Mg6SnO8 in Fm-3m, #225 / rSCAN (remark: doubtful: it includes the strain energy of another functional's geometry) / enthalpy of formation -2.76 eV atom⁻¹
Hf2SiP3 in P-4m2 / GGA-PBEsol / bulk modulus K 143 GPa
Ga2Al5P4Sb3 in R3m / r²SCAN / atomic volume 24.0 A^3/atom
CaHN in Pnma, #62 / LDA / theoretical minimum direct band gap 1.878 eV
D023 Pd3In, -1% [001] uniaxial strain / GGA-PBEsol (remark: without LO-TO splitting) / highest Γ-point phonon frequency 210 cm^-1
HfZr3Au2 in P4mm, #99 / BEEF-vdW / theoretical band gap 0.00 eV
Pd8Ga in I4/mmm, #139 / GGA-PBEsol / atomic volume 14.4 A^3/atom
SrV2PdO8 in P-3, #147 / r²SCAN / ε(0) 17.0